Simulation summary

According to r²SCAN, SrPd4As2 (P42/mnm) has a density of 8.77 g/cm³, an energy above competing phases of -5 meV/atom, a cohesive energy of 4.12 eV/atom and a states at Fermi level of 0.42 per eV per atom. At the r²SCAN level, Cs<sub>6</sub>BaCl<sub>8</sub> (Fm-3m, cubic) shows a density of 2.96 g/cm³, an energy above competing phases of 21 meV/atom and a cohesive energy of 3.47 eV/atom. At the r²SCAN level, AlB2-type hafnium diboride shows a density of 11.21 g/cm³, an energy above competing phases of -271 meV/atom, a cohesive energy of 7.32 eV/atom and a states at Fermi level of 0.09 per eV per atom. As measured, it has a density of 11.2 g/cm³ (ceramic, bulk density) and a cohesive energy of 7.24 eV per atom (hexagonal, atomization energy from thermochemical data at 298 K). At the r²SCAN level, Pd<sub>5</sub>GaBi (P4/mmm, tetragonal) shows a density of 11.47 g/cm³, an energy above competing phases of 32 meV/atom, a cohesive energy of 4.04 eV/atom and a states at Fermi level of 0.24 per eV per atom. At the r²SCAN+rVV10 level, AgGa<sub>3</sub>As<sub>2</sub>Te<sub>2</sub> (P-4m2, tetragonal) shows a density of 5.73 g/cm³, an energy above competing phases of 34 meV/atom and a cohesive energy of 3.26 eV/atom. At the r²SCAN level, Sm3Mg2In (P-3m1) shows a density of 6.03 g/cm³, an energy above competing phases of 4 meV/atom and a states at Fermi level of 1.05 per eV per atom. At the r²SCAN level, B-holmium oxide shows a density of 9.36 g/cm³ and an energy above competing phases of 31 meV/atom. In the lab, Ho2O3 (cubic, Ia-3) shows a density of 8.36 g/cm³. According to r²SCAN+U, BaMg<sub>2</sub>Sb<sub>2</sub> (P-3m1, trigonal) has a density of 4.38 g/cm³ and an energy above competing phases of -112 meV/atom. Experiment gives it a density of 4.47 g/cm³ (Al2CaSi2 type, X-ray density). At the r²SCAN+rVV10 level, ordered BeSe<sub>0.75</sub>S<sub>0.25</sub> (P-4m2, tetragonal) shows a density of 3.87 g/cm³, an energy above competing phases of 11 meV/atom and a cohesive energy of 4.35 eV/atom. According to r²SCAN+U, Na3TlFe2O6 (C2/m) has a density of 5.75 g/cm³ and an energy above competing phases of 38 meV/atom. At the r²SCAN level, Bi<sub>4</sub>Ta<sub>2</sub>O<sub>11</sub> (P-1, triclinic) shows a density of 9.22 g/cm³, an energy above competing phases of -2 meV/atom and a cohesive energy of 5.41 eV/atom. In the lab, Bi4Ta2O11 (phase not stated) shows a density of 9.306 g/cm³ (from XRD lattice parameters). According to r²SCAN+rVV10, Ag2GeS3 (Cmc21) has a density of 4.85 g/cm³, an energy above competing phases of 13 meV/atom and a cohesive energy of 3.55 eV/atom. As measured, it has a density of 4.82 g/cm³ (orthorhombic, experimental). According to r²SCAN, Ho<sub>3</sub>VO<sub>6</sub> (R-3, rhombohedral) has a density of 8.00 g/cm³ and an energy above competing phases of 24 meV/atom. At the r²SCAN level, ErLuIn (P63/mmc) shows a density of 9.54 g/cm³, an energy above competing phases of 3 meV/atom and a states at Fermi level of 0.93 per eV per atom. According to r²SCAN, Pd<sub>5</sub>AuSn<sub>3</sub> (P6<sub>3</sub>/mcm, hexagonal) has a density of 11.67 g/cm³, an energy above competing phases of 22 meV/atom, a cohesive energy of 4.19 eV/atom and a states at Fermi level of 0.28 per eV per atom. At the r²SCAN level, BaRuSi (P4/nmm, tetragonal) shows a density of 4.92 g/cm³, an energy above competing phases of -26 meV/atom and a states at Fermi level of 0.52 per eV per atom. According to r²SCAN, wurtzite silicon carbide has a density of 3.22 g/cm³, an energy above competing phases of -290 meV/atom and a cohesive energy of 6.43 eV/atom. Experiment gives it a density of 3.214 g/cm³ (2H). Experiment gives SiC (phase not stated) a cohesive energy of 6.34 eV per atom (bulk 3D crystal). At the r²SCAN+rVV10 level, La<sub>5</sub>RhGa<sub>2</sub> (I4/mcm, tetragonal) shows a density of 6.90 g/cm³, an energy above competing phases of 95 meV/atom, a cohesive energy of 4.63 eV/atom and a states at Fermi level of 0.94 per eV per atom. According to r²SCAN, actinium nitride (AcN) (P6<sub>3</sub>mc, hexagonal) has a density of 8.02 g/cm³, an energy above competing phases of -173 meV/atom and a cohesive energy of 5.45 eV/atom. According to r²SCAN, ScOsSi (P-62m, hexagonal) (NM calculation) has a density of 9.52 g/cm³, a cohesive energy of 6.49 eV/atom and a states at Fermi level of 0.22 per eV per atom. According to r²SCAN, SrAg2 (Imma) has a density of 6.58 g/cm³, an energy above competing phases of -43 meV/atom, a cohesive energy of 2.80 eV/atom and a states at Fermi level of 0.35 per eV per atom. According to r²SCAN+rVV10, Cu2CdSiSe4 (I-42m) has a density of 5.49 g/cm³, an energy above competing phases of -1 meV/atom and a cohesive energy of 3.61 eV/atom. According to r²SCAN, Er<sub>5</sub>Rh<sub>2</sub>O<sub>12</sub> (C2/m, monoclinic) has a density of 8.52 g/cm³ and an energy above competing phases of 4 meV/atom. According to r²SCAN, Y<sub>4</sub>Sb<sub>3</sub>Se (Cmmm, orthorhombic) has a density of 5.83 g/cm³, an energy above competing phases of 5 meV/atom, a cohesive energy of 4.90 eV/atom and a states at Fermi level of 0.24 per eV per atom.